Computed values

AgH2OCl (space group Pmma, no. 51) (-2% equibiaxial strain in (001)) was studied in r²SCAN, where its electron band mass equals 0.38 m_0. Within GGA-PBEsol, PbNiH6 (space group R-3m, no. 166) is found to have an atomic volume of 9 Å³/atom. Within DFT-LDA, CsNa2P (space group Fm-3m) is found to have an atomic volume of 25 Å³/atom. YCaSe2 (space group R-3m, no. 166) was studied in SevenNet-l3i5 (machine-learned potential), where its incompressibility equals 56 GPa.